{"formula": "Mo₃W₃V₂", "sg": "No. 71", "xc": "r²SCAN", "E_form [eV atom⁻¹]": -0.07}
{"formula": "Cu2GaAlO2(AsO4)2", "sg": "P21", "xc": "r²SCAN+U", "absolute value of the nuclear quadrupole coupling constant of aluminum [MHz]": 3.44, "highest-frequency Al NQR line [MHz]": 0.928}
{"formula": "Sn₅Yb₃", "sg": "No. 63", "xc": "r²SCAN", "Yb-5d N(EF) per eV per Yb atom": 0.33, "Yb-4f N(EF) per eV per Yb atom": 0.56, "Sn-5s N(EF) per eV per Sn atom": 0.031, "Sn-5p N(EF) per eV per Sn atom": 0.27}
{"formula": "Ba6IrN", "sg": "C2/m", "xc": "r²SCAN+rVV10", "Ba 5p orbital occupancy per atom": 6.0, "occupied Ba 5p band center relative to the Fermi level [eV]": -14.06, "Ir 5d orbital occupancy per atom": 8.9, "occupied Ir 5d band center relative to the Fermi level [eV]": -1.97, "N 2p orbital occupancy per atom": 4.7, "occupied N 2p band center relative to the Fermi level [eV]": -1.89}
{"formula": "NaAg2PO4", "sg": "I-42m", "xc": "r²SCAN", "electron effective mass in the ab plane [mₑ]": 0.39, "me*[001] [mₑ]": 0.56}
{"formula": "Ca2Ru2SnSi", "sg": "P4mm", "xc": "r²SCAN", "ωp [eV]": 1.91, "vF,rms [×10⁵ m/s]": 2.95, "figure of merit ρ0λ [×10⁻¹⁶ Ω m²]": 43.9, "lowest Drude plasma frequency [eV]": 1.12, "largest principal plasma frequency [eV]": 2.20, "ρλ along the most favorable axis [×10⁻¹⁶ Ω m²]": 35.2}
{"formula": "InZn₂Pd₅Ca₂", "sg": "No. 127", "xc": "r²SCAN", "E_form [eV atom⁻¹]": -0.69}
{"formula": "BaAg4Br6", "sg": "I-42m", "xc": "r²SCAN+rVV10 shifted to the HSE06 gap", "direct-transition absorption onset at α = 1 × 10⁴ cm⁻¹ [eV]": 3.16, "calculated absorption onset relative to the band gap [eV]": 0.10, "direct-transition absorption onset at α = 10 × 10⁴ cm⁻¹ [eV]": 4.27, "linear absorption coefficient (direct transitions, 589 nm) [per μm]": 0.00, "theoretical maximum power conversion efficiency of a 0.5 μm thick solar cell from direct absorption [%]": 2.9}